With r2SCAN+rVV10, we obtain for the antipolar Pbca phase of HfO₂ with 6.25% Ti substitution on the cation sublattice (+3% biaxial strain relative to the polar phase's (111) plane, lowest-energy orientation for this phase, one Hf₃₀Ti₂O₆₄ SQS cell) a mean Bader charge of Ti of 2.35 e, a mean Bader charge of Hf of 2.73 e and a mean Bader charge of O of -1.36 e.
Calculations on Pca2₁ Hf₀.₅Zr₀.₅O₂ with 6.25% Ti on the cation sites ((111) film, in-plane biaxial strain +1%, a single quasi-random Hf₁₅Zr₁₅Ti₂O₆₄ configuration) with r2SCAN+rVV10 yield a mean Bader charge of Ti of 2.36 e, a mean Bader charge of Hf of 2.73 e, a mean Bader charge of Zr of 2.69 e and a mean Bader charge of O of -1.35 e.